Simulation summary

DFT-PBEsol predicts that V substituting for Mo in a sheet of MoSe2 (8.33% V) has a work function φ of 5.39 eV.

DFT-PBEsol gives a (100) slab of PtNiGeSi (Pmn21, #31) (7.1 Å film) a work function φ of 4.79 eV.